First-principles data

| Formula | System | Functional | Remark | Harmonic wavenumber [cm-1] |
|---|---|---|---|---|
| OH-terminated α-cristobalite SiO<sub>2</sub>(101) with 4.9 single Si-OH groups per nm² | band of the O-H stretch of OH bonded to Hf and Si (one mode per cell) at the reacting site before the step Hf-O-H* + SiH(NMe2)3 → Hf-O-SiH(NMe2)2* + HNMe2 (earlier: HfCl4 binds at O-H and loses Cl as HCl, then H2O replaces the grafted group's Cl with OH, releasing HCl (three times)), slab model with a cell area of 1.6 nm² | DFT (PBEsol) | such values missed their lab check in r2SCAN+rVV10 | 3541 |